{"formula": "Ti(0001) on Hf-ended orthorhombic perovskite-type SrHfO₃(101)", "xc": "r2SCAN+rVV10", "film–substrate separation [Å]": 1.32}
{"formula": "Ni(111) on HfO₂(111) (baddeleyite type)", "xc": "r2SCAN+rVV10", "film–substrate separation [Å]": 1.42}
{"formula": "Rh(111) on ZnAl2O4(001) (spinel structure)", "xc": "r2SCAN+rVV10", "film–substrate separation [Å]": 2.28}
{"formula": "Rh(001) on rutile-type SnO₂(101)", "xc": "r2SCAN+rVV10", "film–substrate separation [Å]": 1.65}
{"formula": "Pd(111) on Ga2O3(100) (β-gallia structure)", "xc": "r2SCAN+rVV10", "film–substrate separation [Å]": 2.34}
{"formula": "K(110) on orthorhombic perovskite-type LaGaO₃(120)", "xc": "r2SCAN+rVV10", "film–substrate separation [Å]": 1.53}
{"formula": "Ag(001) on KBr(110) (rock salt structure)", "xc": "r2SCAN+rVV10", "film–substrate separation [Å]": 2.83}
{"formula": "Ni(001) on zircon-type YPO₄(100)", "xc": "r2SCAN+rVV10", "film–substrate separation [Å]": 1.94}